Computed values

With HSE06, we obtain for a fluorine dopant on a carbon site in beta-silicon carbide (3C polytype, charge +2, spin 1/2, about C3v symmetry, nucleus: C with 4 Si at 1.87 to 1.89 Å, 3.57 Å from the atom with the most spin, mean of 3 alike) (remark: probably depends on the cell's size) a principal ¹³C hyperfine coupling constant of smallest magnitude of 11.7 MHz, a principal ¹³C hyperfine coupling constant of intermediate magnitude of 11.9 MHz, a ¹³C hyperfine tensor eigenvalue with the largest absolute value of 12.0 MHz and a core-polarization contribution to the ¹³C isotropic hyperfine coupling constant of 0.41 MHz.